Computed values

With PBEsol ΔSCF on r2SCAN geometries, we obtain for a vacancy of Zn next to interstitial H in InGaZnO4 (space group P2/m) (Ga and Zn ordered in rows, charge -1, atom: Ga with 5 O at 1.87 to 2.02 Å, 3.1 Å from the defect) (remark: such values missed their lab check, which had only other elements) a Ga 2p binding energy shift with respect to the pristine bulk of -0.59 eV.